AgAl<sub>2</sub>Cu<sub>2</sub> in R3m
functional: EAM (force field)
lowest zone-center optical phonon frequency (negative if imaginary): 53.00 cm-1

RuCo2NiSi8 in P4/mmm, at 8 GPa
functional: PBE
DOS within ~0.4 eV of E<sub>F</sub>: 0.337 states/eV per atom